First-principles data

* single Au adatom on 4% biaxially tensile-strained freestanding monolayer 2H-WSe$_{2}$: rev-vdW-DF2 (remark: its spin or shape changed in this method; not checked against measurements) binding energy of the free neutral atom to the sheet (positive if bound) 0.89 eV
* an adatom of F on free-standing monolayer WS2 (2H) under 2% biaxial compression: r2SCAN+rVV10 (remark: not checked against measurements) binding energy of the free neutral atom to the sheet (positive if bound) 1.30 eV
* Cl adatom on free-standing monolayer GaTe: rev-vdW-DF2 (remark: not checked against measurements) binding energy of the free neutral atom to the sheet (positive if bound) 1.44 eV
* Cl adatom on free-standing monolayer BiOCl: r2SCAN+rVV10 (remark: not checked against measurements) binding energy of the free neutral atom to the sheet (positive if bound) 0.48 eV
* Fe adatom on free-standing monolayer 2H-MoTe$_{2}$: HSE (remark: the same atoms are lower as another defect; not checked against measurements) binding energy of the free neutral atom to the sheet (positive if bound) 0.70 eV